r2SCAN+rVV10 run on hafnium trisulfide in P21/m, no. 11 finished: G = 28 GPa, Young's modulus E = 70 GPa
r2SCAN+U run on copper platinum rhodium oxide CuPt2RhO6 in C2/m, no. 12 finished: G = 26 GPa, Young's modulus E = 72 GPa